Q: What does DFT (PBEsol) give for cubic intermetallic MnCoNiZn in F-43m (remark: without LO-TO splitting)?
A: The highest Γ-point phonon frequency is 271 cm⁻¹.

Q: What does DFT (PBEsol) give for monoclinic strontium calcium silver sulfide SrCaAg4S4 in C2/m (remark: doubtful)?
A: The average ε∞ is 7.882 and the long-wavelength index of refraction (isotropic average) is 2.807.

Q: What does DD-RSH-CAM give for monoclinic sodium lithium zirconium selenide NaLiZrSe3 in C2/m ((001) plane strained biaxially by +1.6%, remaining dimensions unchanged)?
A: The calculated band-gap energy is 2.38 eV.

Q: What does DFT-LDA give for KNaPb2Br6 in R3 (remark: doubtful)?
A: The average ε∞ is 4.249, the long-wavelength index of refraction (isotropic average) is 2.061 and the Δn (ne − no) is 0.019.

Task: estimate the r2SCAN meta-GGA result for orthorhombic Ge2Sn4SiC in Amm2 (uniaxial [100] strain of +1.6%).
Answer: lattice parameter a 4.191 Å, b lattice parameter 8.245 Å, c-axis lattice parameter 11.72 Å, ρ_calc 5.416 g/cc, ⟨dNN⟩ 2.340 Å and shortest Ge nearest-neighbour distance 2.069 Å

Q: What does revTPSS give for Hg4SSe2Te in P4/mmm?
A: The cell volume per atom is 24.2 Å3/atom.

Q: What does r2SCAN meta-GGA give for tetragonal MgBeGe2P4 in I-4 ((110) plane strained biaxially by +2%, remaining dimensions unchanged)?
A: The strain energy Es is 9.283 meV atom⁻¹ and the mean in-plane stress σ∥ (positive = tensile) is 3.614 GPa.

Task: estimate the HSE12s result for orthorhombic intermetallic LaInGaAl2 in Cmcm.
Answer: N(E) within ~0.4 eV of EF 0.405 states/eV per atom, highest phonon frequency at q = 0 for the cell used in the calculation 289.5 cm⁻¹ and ΔH_mix relative to LaGa2Al2 (I4/mmm) and LaIn2Al2 (I4/mmm) 4.907 meV atom⁻¹